DFT results

With DFT-HSE06, we obtain for scheelite CaWO4 (uniaxial strain ε = -3% along [001]) a mean transverse strain of 0.739 %. With DFT-HSE06, we obtain for tetragonal Au2AgZn (space group P4/mmm) a density of states within about 0.2 eV of the Fermi level of 0.243 states/eV per atom. With HSE12s, we obtain for cubic RbTcF6 (space group Fm-3m) (biaxially strained by +3% in the (110) plane) (remark: doubtful) a calculated smallest direct gap of 2.878 eV. With DFT-HSE06, we obtain for monoclinic Ba4Cd2Sb3P (space group Cm) a volume of 36.3 Å³ per atom. Calculations on monoclinic La5YCl6 (space group Cm) with rVV10 yield a volume of 31.7 Å³ per atom. Calculations on tetragonal KTlH2Br4 (space group I422) with DFT-HSE06 yield a calculated smallest direct gap of 4.664 eV and a hole mass (harmonic mean over directions) of 0.725 m_e. With r2SCAN+D3(BJ), we obtain for monoclinic HfZrSe2Te2 (space group Pm) a density of states within about 0.2 eV of the Fermi level of 0.102 states/eV per atom. With DFT-HSE06, we obtain for tetragonal Zr2TiSb (space group P4/mmm) a density of states within about 0.2 eV of the Fermi level of 0.811 states/eV per atom and a mean Fermi velocity of 3.787 10⁵ m/s. Calculations on cubic Fr2AgAsCl6 (space group Fm-3m) with MS-B86bl yield a formation energy of -1.10 eV per atom. Calculations on wolframite-type ScTaO4 (uniaxial strain ε = -2% along [010]) with HSE12s+SOC yield a calculated band gap of 6.19 eV. Calculations on orthorhombic TiCu5 (space group Cmmm) with DFT-HSE06 yield a lowest optical phonon at the zone centre (negative if imaginary) of 128.1 cm⁻¹. Calculations on rhombohedral Nb2V3Ni (space group R-3m) with DFT-r2SCAN (remark: without LO-TO splitting) yield a highest zone-center phonon of 353 cm⁻¹. With rVV10, we obtain for orthorhombic CrSe2 (space group Cmcm) a density of 5.871 g/cm³, a mean distance to the nearest neighbour of 2.456 Å and a mean distance from Se to its 3 nearest neighbours of 2.456 Å. Calculations on trigonal GeSi6C (space group P3m1) with GFN1-xTB (tight binding) (remark: without LO-TO splitting) yield a highest zone-center phonon of 496 cm⁻¹. Calculations on cubic W2GeSi (space group Fm-3m) with MS2 yield a density of states within about 0.2 eV of the Fermi level of 1.070 states/eV per atom and a mean Fermi velocity of 4.292 10⁵ m/s. Calculations on rhombohedral Mg3Cu3In (space group R-3m) with MS0 (remark: doubtful: it includes the strain energy of another functional's geometry) yield a formation energy of -0.06 eV per atom.